DFT results

According to r2SCAN+rVV10, Cs2La2CoS5 in P3m1 has a volume of 29.2 Å³/atom.